[transition-state theory on r2SCAN+rVV10] W(110) (clean surface), reaction [C4H9S]* + SiH3(NiPr2) → NiPr2* + [C4H9S]SiH3 (SiH3(NiPr2) = (diisopropylamino)silane) at a full inhibitor layer of butanethiol (bound by BuSH → C4H9S* + ½ H2; 6.1 per nm²), less one molecule per cell,, 1.48 nm² slab cell, gas phase at 10 Pa (remark: not checked against measurements; from a constrained structure, not a true saddle; the final products' energy is unknown; the reference layer relaxed to a lower form; with estimated vibrations): log10 of the net turnover frequency in s⁻¹ at 150 °C, neglecting competing reactions = -30.6, log10 of the net turnover frequency in s⁻¹ at 250 °C, neglecting competing reactions = -25.1, log10 of the net turnover frequency in s⁻¹ at 350 °C, neglecting competing reactions = -21.3